{"formula": "WTeS on Mo0.5W0.5Te2", "xc": "r²SCAN+rVV10 with HSE06 band edges", "conduction-band offset (WTeS minus Mo0.5W0.5Te2) [eV]": -0.665}
{"formula": "1L-PtTe2/1L-MoS2", "xc": "r²SCAN+rVV10 with HSE06 band edges", "conduction-band offset (PtTe2 minus MoS2) [eV]": 0.175}
{"formula": "1L-GaS/1L-In2Se3-oct", "xc": "r²SCAN+rVV10 with HSE06 band edges", "conduction-band offset (GaS minus In2Se3-oct) [eV]": 1.798}
{"formula": "1L-WSTe/1L-MoTeSe", "xc": "r²SCAN+rVV10 with HSE06 band edges", "conduction-band offset (WSTe minus MoTeSe) [eV]": 1.117}
{"formula": "CdPSe3 on WTe2", "xc": "r²SCAN+rVV10 with HSE06 band edges", "conduction-band offset (CdPSe3 minus WTe2) [eV]": -0.266}
{"formula": "1L-SnS/1L-WSTe", "xc": "r²SCAN+rVV10 with HSE06 band edges", "conduction-band offset (SnS minus WSTe) [eV]": 0.062}
{"formula": "1L-PdSe2/1L-In2Se3-oct", "xc": "r²SCAN+rVV10 with HSE06 band edges", "conduction-band offset (PdSe2 minus In2Se3-oct) [eV]": 1.570}
{"formula": "1L-MoSTe/1L-GaS", "xc": "r²SCAN+rVV10 with HSE06 band edges", "conduction-band offset (MoSTe minus GaS) [eV]": 0.262}
{"formula": "1L-Mo0.5W0.5Te2/1L-PtTeS", "xc": "r²SCAN+rVV10 with HSE06 band edges", "remark": "unreliable, as it has next to no gap", "conduction-band offset (Mo0.5W0.5Te2 minus PtTeS) [eV]": 1.115}
{"formula": "1L-MoTeSe/1L-MoSe2", "xc": "r²SCAN+rVV10 with HSE06 band edges", "conduction-band offset (MoTeSe minus MoSe2) [eV]": -0.333}
{"formula": "1L-ZrNI/1L-MoSi2N4", "xc": "r²SCAN+rVV10 with HSE06 band edges", "conduction-band offset (ZrNI minus MoSi2N4) [eV]": -0.601}
{"formula": "1L-Mo0.75W0.25S2/1L-WTe2", "xc": "r²SCAN+rVV10 with HSE06 band edges", "conduction-band offset (Mo0.75W0.25S2 minus WTe2) [eV]": -0.437}
{"formula": "WTeSe on MgAl2Se4", "xc": "r²SCAN+rVV10 with HSE06 band edges", "conduction-band offset (WTeSe minus MgAl2Se4) [eV]": -0.618}
{"formula": "1L-SnSb2Te4/1L-PtTe2", "xc": "r²SCAN+rVV10 with HSE06 band edges", "conduction-band offset (SnSb2Te4 minus PtTe2) [eV]": -0.466}
{"formula": "1L-ZrNI/1L-ZrSSe", "xc": "r²SCAN+rVV10 with HSE06 band edges", "conduction-band offset (ZrNI minus ZrSSe) [eV]": 0.711}
{"formula": "1L-Cu2WS4/1L-MoSi2N4", "xc": "r²SCAN+rVV10 with HSE06 band edges", "conduction-band offset (Cu2WS4 minus MoSi2N4) [eV]": -0.314}